Relaxed structures from a DFT study of a free-standing (111) film of 6 cation layers cut from polar orthorhombic (Pca21) Hf0.5Zr0.5O2; polar axis c, Hf and Zr in alternate planes, 1×2 cell, with 2 × (OH⁻ added on the positive face and H⁺ added on the negative face), doped with 2 Y for Hf and 1 O vacancy per 91 Å² cell

They can include metastable forms, forms that only their symmetry keeps from distorting, and reference structures, such as a clean host or a free molecule. Many lattices were held, and may come from another functional. Learned potentials proposed many of the starting structures, and made any amorphous part.

A film (4 H, 22 Hf, 97 O, 2 Y and 24 Zr atoms), relaxed in r2SCAN+rVV10:
149
Lattice="7.1419 0 0 7.0829 12.7104 0 0 0 33.3" pbc="T T F"
H 10.016 10.88 6.992
O 9.612 11.07 7.841
H 8.66 12.303 7.932
O 0.872 0.147 8.393
O 4.771 6.468 8.425
O 12.315 11.859 8.525
O 3.416 2.55 8.571
O 8.603 5.82 8.608
O 7.12 8.93 8.785
O 7.109 2.711 9.012
Y 3.5 4.854 9.176
Y 5.244 1.366 9.335
O 10.493 8.845 9.318
Zr 6.934 11.108 9.357
Zr 1.82 1.742 9.455
Zr 5.356 7.955 9.485
Zr 8.735 7.703 9.557
Hf 10.737 10.95 9.583
Hf 7.302 4.636 9.773
O 3.348 0.254 10.087
O 5.309 4.353 10.336
O 6.923 6.653 10.276
O 9.044 3.714 10.397
O 12.569 10.074 10.374
O 8.683 10.855 10.406
O 6.53 0.037 10.671
O 9.99 6.492 10.73
O 1.601 1.439 11.525
O 4.599 2.056 11.458
O 8.17 8.435 11.477
O 5.115 7.792 11.573
O 10.774 10.994 11.822
O 7.281 4.652 11.889
Zr 3.489 0.459 12.231
Zr 5.346 3.706 12.347
Zr 7.012 6.844 12.367
Zr 8.899 10.103 12.382
Hf 8.851 3.345 12.501
Hf 12.343 9.726 12.485
Hf 7.165 0.257 12.564
O 3.368 4.522 12.595
Hf 10.708 6.629 12.597
O 6.884 10.868 12.626
O 6.959 2.309 13.079
O 10.49 8.681 13.108
O 8.976 12.153 13.248
O 5.43 5.777 13.259
O 5.178 0.186 13.356
O 8.731 6.574 13.405
O 2.861 2.037 13.657
O 6.377 8.423 13.679
O 8.208 4.078 14.413
O 11.713 10.448 14.411
O 5.155 3.445 14.495
O 8.686 9.814 14.504
O 7.248 0.307 14.816
O 10.799 6.662 14.834
Zr 7.026 2.484 15.224
Zr 10.565 8.848 15.243
Zr 12.456 12.092 15.329
Hf 5.225 5.369 15.419
Zr 8.922 5.731 15.351
Hf 8.762 11.742 15.418
Hf 3.585 2.276 15.531
O 6.903 6.525 15.535
O 3.362 0.17 15.556
Hf 7.128 8.642 15.551
O 3.375 4.321 16.057
O 6.908 10.683 16.055
O 5.442 1.451 16.209
O 8.981 7.806 16.22
O 1.59 2.219 16.327
O 5.131 8.584 16.337
O 6.422 4.07 16.599
O 9.945 10.427 16.608
O 4.619 6.09 17.359
O 12.246 11.829 17.446
O 8.151 12.451 17.356
O 8.708 5.474 17.453
O 3.659 2.313 17.772
O 7.199 8.669 17.776
Zr 3.444 4.495 18.194
Zr 6.981 10.855 18.192
Zr 1.779 1.398 18.284
Zr 5.319 7.751 18.29
Hf 5.236 1.038 18.358
Hf 8.779 7.394 18.367
O 6.915 2.183 18.495
Hf 7.137 4.289 18.481
O 10.457 8.539 18.498
Hf 10.678 10.648 18.48
O 6.922 6.336 19.003
O 10.462 12.693 19
O 8.989 3.474 19.164
O 12.53 9.831 19.166
O 5.149 4.219 19.273
O 8.687 10.578 19.274
O 9.992 6.096 19.541
O 13.529 12.451 19.54
O 4.641 1.728 20.304
O 8.182 8.084 20.307
O 1.598 1.154 20.413
O 5.14 7.509 20.415
O 7.206 4.335 20.719
O 10.747 10.692 20.718
Zr 3.45 0.161 21.118
Zr 6.992 6.515 21.121
Zr 5.342 3.384 21.239
Zr 8.883 9.742 21.238
Hf 8.772 3.08 21.359
O 3.331 4.199 21.438
Hf 3.558 6.33 21.414
Hf 12.314 9.436 21.359
O 6.871 10.555 21.441
Hf 7.099 12.685 21.411
O 6.93 1.989 21.962
O 10.471 8.345 21.961
O 5.394 5.492 22.091
O 8.935 11.848 22.09
O 8.719 6.188 22.198
O 12.259 12.544 22.197
O 2.896 1.753 22.506
O 6.437 8.108 22.507
O 5.147 3.197 23.334
O 8.14 3.775 23.275
O 8.688 9.553 23.334
O 11.681 10.131 23.275
O 0.099 0.038 23.675
O 3.641 6.393 23.675
Zr 8.865 5.512 24.133
Zr 12.407 11.868 24.132
Zr 7.015 2.145 24.179
Hf 5.126 5.028 24.168
Zr 10.556 8.501 24.179
Hf 8.667 11.384 24.167
Hf 3.431 2.026 24.399
O 6.828 6.131 24.446
Hf 6.972 8.382 24.399
O 10.369 12.487 24.446
O 5.277 1.165 24.945
O 3.286 4.164 24.884
O 8.819 7.52 24.945
O 6.828 10.52 24.883
O 1.575 1.855 25.161
O 5.116 8.21 25.161
O 6.241 3.731 25.525
O 9.782 10.086 25.524
H 6.709 4.026 26.308
H 10.251 10.382 26.307

A film (4 H, 22 Hf, 97 O, 2 Y and 24 Zr atoms), relaxed in r2SCAN+rVV10:
149
Lattice="7.1419 0 0 7.0829 12.7104 0 0 0 33.3" pbc="T T F"
H 10.121 11.006 6.986
O 9.663 11.098 7.825
H 8.718 12.31 7.973
O 0.929 0.164 8.43
O 4.594 6.34 8.492
O 12.338 11.896 8.532
O 8.738 5.518 8.58
O 3.462 2.704 8.657
O 6.955 8.99 8.656
O 7.141 2.68 9.085
O 10.665 8.903 9.212
Zr 3.49 4.876 9.307
Zr 6.939 11.098 9.333
Y 5.279 1.384 9.383
Y 8.766 7.752 9.4
Zr 1.873 1.754 9.494
Zr 5.345 7.962 9.462
Hf 10.781 10.953 9.581
Hf 7.341 4.598 9.788
O 3.363 0.279 10.087
O 6.922 6.605 10.18
O 5.252 4.344 10.331
O 8.714 10.762 10.343
O 12.621 10.09 10.416
O 9.106 3.718 10.474
O 6.548 0.03 10.69
O 10.085 6.365 10.715
O 1.614 1.437 11.545
O 4.623 2.046 11.492
O 5.143 7.791 11.548
O 8.163 8.418 11.503
O 10.779 10.988 11.813
O 7.271 4.626 11.885
Zr 3.501 0.443 12.251
Zr 7.038 6.842 12.308
Zr 5.355 3.695 12.386
Zr 8.902 10.075 12.371
Hf 12.365 9.717 12.49
Hf 7.176 0.246 12.58
Hf 8.861 3.335 12.552
Hf 10.728 6.612 12.598
O 6.907 10.86 12.648
O 3.385 4.5 12.668
O 6.972 2.296 13.106
O 10.508 8.661 13.098
O 5.449 5.778 13.256
O 8.99 12.14 13.251
O 5.188 0.169 13.37
O 8.74 6.537 13.389
O 2.871 2.016 13.68
O 6.382 8.397 13.678
O 8.202 4.066 14.439
O 11.722 10.435 14.413
O 5.17 3.431 14.511
O 8.703 9.793 14.502
O 7.26 0.29 14.832
O 10.812 6.652 14.836
Zr 10.578 8.833 15.241
Zr 7.035 2.465 15.251
Zr 12.467 12.073 15.341
Hf 5.238 5.363 15.425
Zr 8.936 5.725 15.351
Hf 8.775 11.721 15.42
Hf 7.136 8.623 15.544
O 3.373 0.152 15.567
Hf 3.597 2.26 15.553
O 6.916 6.511 15.554
O 3.385 4.308 16.062
O 6.921 10.665 16.058
O 5.451 1.431 16.223
O 8.993 7.791 16.22
O 1.604 2.205 16.342
O 5.142 8.572 16.341
O 6.42 4.055 16.615
O 9.958 10.41 16.612
O 4.626 6.079 17.363
O 8.164 12.433 17.363
O 8.719 5.458 17.457
O 12.26 11.81 17.456
O 3.672 2.298 17.784
O 7.212 8.654 17.779
Zr 3.455 4.482 18.2
Zr 6.995 10.836 18.196
Zr 1.791 1.379 18.296
Zr 5.332 7.738 18.294
Hf 5.248 1.019 18.371
Hf 8.789 7.379 18.37
O 6.927 2.167 18.503
Hf 7.149 4.275 18.49
O 10.468 8.523 18.504
Hf 10.689 10.63 18.486
O 6.933 6.322 19.008
O 10.474 12.676 19.009
O 9.001 3.458 19.172
O 12.542 9.814 19.173
O 5.159 4.207 19.283
O 8.699 10.561 19.281
O 10.001 6.08 19.548
O 13.543 12.434 19.549
O 4.653 1.712 20.314
O 8.193 8.069 20.312
O 1.61 1.137 20.422
O 5.152 7.493 20.421
O 7.218 4.32 20.727
O 10.759 10.676 20.725
Zr 3.463 0.145 21.128
Zr 7.004 6.501 21.127
Zr 5.354 3.37 21.247
Zr 8.895 9.726 21.245
Hf 8.785 3.064 21.368
O 3.342 4.184 21.448
Hf 3.57 6.314 21.42
Hf 12.326 9.42 21.366
O 6.884 10.54 21.45
Hf 7.111 12.669 21.42
O 6.942 1.974 21.969
O 10.483 8.329 21.968
O 5.406 5.477 22.098
O 8.948 11.832 22.098
O 8.73 6.174 22.205
O 12.272 12.529 22.206
O 2.908 1.737 22.515
O 6.448 8.093 22.514
O 5.16 3.181 23.342
O 8.151 3.76 23.283
O 8.701 9.536 23.341
O 11.692 10.116 23.282
O 0.112 0.023 23.683
O 3.654 6.378 23.682
Zr 8.878 5.498 24.14
Zr 12.419 11.852 24.14
Zr 7.027 2.129 24.187
Hf 5.139 5.013 24.174
Zr 10.569 8.485 24.186
Hf 8.68 11.368 24.174
Hf 3.443 2.01 24.407
Hf 6.985 8.365 24.406
O 6.84 6.116 24.455
O 10.381 12.471 24.456
O 3.299 4.149 24.888
O 6.84 10.504 24.888
O 5.29 1.149 24.954
O 8.832 7.504 24.954
O 1.588 1.841 25.17
O 5.129 8.196 25.17
O 6.253 3.716 25.531
O 9.794 10.07 25.531
H 6.721 4.012 26.314
H 10.263 10.366 26.314
